First-principles data

Formula, Case, Theory, Remark, Result
a-HfO2 (6.7 OH/nm²), "C atom (in C6H18N3Zr; bonded to 3 H and N; one of 6 alike) of the adsorbed product of the step O-H* + Zr(NMe2)4 → O-Zr(NMe2)3* + HNMe2, adsorbate coverage of 0.84 per nm²", PBEsol ΔSCF on r2SCAN+rVV10 geometries, "not checked against measurements; one small patch, and a learned potential made the glass; the product may have lower forms", "core-electron binding-energy shift, C 1s, relative to C bonded to 3 H and N in Zr(NMe2)4 gas, averaged over 8 such sites -1.29 eV"
α-cristobalite SiO2 (101) with silanol number αOH = 4.9 nm⁻² (single silanols), "C atom (in a molecule with no bond to the surface; bonded to 3 H and C; one of 2 alike) of intact adsorbed SiH3(NEt2), adsorbate coverage of 0.61 per nm²", HSE06 ΔSCF on r2SCAN+rVV10 geometries, not checked against measurements, core-level C 1s binding-energy shift (relative to C bonded to 3 H and C in gaseous SiH3(NEt2)) -0.11 eV